Simulation summary

compound  case  functional  remark  result
rearranged form of bare monoclinic HfO2(001), then modified (O replaced by 2 Cl: 2.8 per nm²)  recoil ejection of Cl from the surface, kick along the outward normal to the Cl atom, which has 3 Cl-Hf bonds to the surface and lies 2.26 Å below the highest atom, 1.06 nm² cell at 0 K  HSE06 on r2SCAN geometries  not checked against measurements  frozen-atom removal energy (to take neutral Cl far away with every atom frozen) 5.61 eV
monolayer of MoS2 with S replaced by O at 2.9 per nm²  recoil ejection of MoO2 from the surface, kick along the outward normal to the group MoO2 as a whole with ligands that it shared with its neighbours, which has 4 Mo-S and 4 O-Mo bonds to the surface and whose Mo lies 1.66 Å below the highest atom, 1.40 nm² cell at 0 K  HSE06 on r2SCAN geometries  not checked against measurements  frozen-atom removal energy (to take neutral MoO2 far away with every atom frozen) 16.86 eV
initially bare Al(100), then modified (added F: 9.4 per nm²)  recoil ejection of AlF from the surface, kick along the outward normal to the group AlF as a whole, which has 4 Al-F bonds to the surface and whose Al lies 2.09 Å below the highest atom, 1.27 nm² cell at 0 K  PBEsol on r2SCAN geometries  the same calculation in r2SCAN missed its lab check on differences between elements' cohesive energies  frozen-atom removal energy (to take neutral AlF far away with every atom frozen) 6.77 eV
rearranged amorphous InGaZnO4 with OH, then modified by adding 3.4 HF per nm²  recoil ejection of Zn from the surface, kick along the outward normal to the Zn atom, which has 3 Zn-O and 1 Zn-F bonds to the surface and lies 1.29 Å below the highest atom, 1.16 nm² cell at 0 K  HSE06 on r2SCAN geometries  not checked against measurements; a learned potential made the glass  frozen-atom removal energy (to take neutral Zn far away with every atom frozen) 8.88 eV
hydroxylated anatase TiO2(001), with 4.7 terminal OH per nm²  recoil ejection of OH from the surface, kick along the outward normal to the group OH as a whole, which has 1 O-Ti bond to the surface and whose O lies 0.75 Å below the highest atom, 1.28 nm² cell at 0 K  HSE06 on r2SCAN geometries  not checked against measurements  frozen-atom removal energy (to take neutral OH far away with every atom frozen) 4.89 eV
β-Si3N4(0001) with 6.0 NH2 and 6.0 NH per nm², then modified (NH2 replaced by Br: 0.7 per nm²)  recoil ejection of SiBr from the surface, kick along the outward normal to the group SiBr as a whole, which has 3 Si-N bonds to the surface and whose Si lies 2.30 Å below the highest atom, 1.50 nm² cell at 0 K  r2SCAN+rVV10 on r2SCAN geometries  not checked against measurements  frozen-atom removal energy (to take neutral SiBr far away with every atom frozen) 13.04 eV
wurtzite ZnO(10-10), initially bare, with O replaced by 2 F at 0.7 per nm²  recoil ejection of Zn from the surface, kick along the outward normal to the Zn atom, which has 2 Zn-O and 2 Zn-F bonds to the surface and lies 1.36 Å below the highest atom, 1.34 nm² cell at 0 K  r2SCAN+rVV10 on r2SCAN geometries  not checked against measurements  frozen-atom removal energy (to take neutral Zn far away with every atom frozen) 7.87 eV
chlorinated α-Al2O3(0001), with 5.1 terminal Cl and 5.1 bridging OH per nm²  recoil ejection of Cl from the surface, kick along the outward normal to the Cl atom, which has 1 Cl-Al bond to the surface and is outermost, 1.37 nm² cell at 0 K  r2SCAN+rVV10 on r2SCAN geometries  not checked against measurements  frozen-atom removal energy (to take neutral Cl far away with every atom frozen) 5.50 eV
(100) surface of TiN, initially bare, where 5.6 N per nm² are each replaced by 2 O  recoil ejection of TiO from the surface, kick along the outward normal to the group TiO as a whole with ligands that it shared with its neighbours, which has 1 Ti-N, 3 Ti-O and 1 O-Ti bonds to the surface and whose Ti is outermost, 0.71 nm² cell at 0 K  PBEsol on r2SCAN geometries  not checked against measurements  frozen-atom removal energy (to take neutral TiO far away with every atom frozen) 13.03 eV